Computed values

Calculations on the reaction Ru(chd)(CO)3 → Ru(chd)(CO)2* + CO (Ru(chd)(CO)3 = tricarbonyl(1,3-cyclohexadiene)ruthenium) at a full inhibitor layer of acetic acid (bound by AcOH + OH* → C2H3O2* + H2O; 3.4 per nm²) on non-crystalline SiO2 with 4.1 surface OH groups per square nanometer (1.45 nm² cell) with ωB97M-V//r²SCAN+rVV10 (remark: not checked against measurements; one patch of a glass that a learned potential made; the slab has a lower form) yield an energy of the transition state with respect to the separated reactants of 0.68 eV, an activation barrier relative to the adsorbed state of 1.48 eV, a ΔETS = ETS(with inhibitor) − ETS(without inhibitor), best site on each surface of 0.08 eV, a reaction energy with the products still adsorbed, referenced to the separated reactants of 0.35 eV and a reaction energy including product desorption, relative to the separated reactants of 0.65 eV.
With r²SCAN+rVV10, we obtain for the reaction Mo(C6H6)2 → C12H11Mo* + H* (by C-H scission) on clean ruthenium (0001) surface (1.01 nm² cell) (remark: this method missed its lab check on barriers; a structure isn't fully relaxed; crowded by its periodic images) an energy of the transition state with respect to the separated reactants of -3.37 eV.